Computed values

Within HSE06 ΔSCF on r²SCAN+rVV10 geometries, a surface Hf atom (bonded to 3 O and 3 F, and to F of the adsorbate; 2.7 Å below the adsorbate-free surface's top heavy atom) beside intact adsorbed HF on amorphous HfO2 with 6.7 F per nm² (coverage 0.84 per nm²) (remark: its lab check passed, but had no case like this; one small patch, and a learned potential made the glass; the surface is metastable, as it has a lower form; its calibration, in a metal, may not carry over; at best metastable, as a reacted form is lower; a bond of the surface opens; less sure for a transition metal in a compound) is found to have a Hf 4f7/2 core-level binding energy (CLBE, from the surface's pre-adsorption vacuum level, aligned to one measured peak) of 22.74 eV.